Formula	Case	Functional	Remark	Isotropic Ga-69 hyperfine coupling of the atom with the most spin (charge state 0) [MHz]
an N vacancy with added 2 F near the interface of SiO2 on GaN(1-100)	0.5 Å into the GaN from interface 1	HSE	one site in one model; this method missed its lab check	4339.5
an O vacancy with added H near the interface of Al2O3 on Ga-terminated GaAs(001)	0.1 Å into the amorphous Al2O3 from interface 1, the upper cation-terminated (001) face of GaAs against Al2O3	HSE	one site in one model; this method missed its lab check	4582.6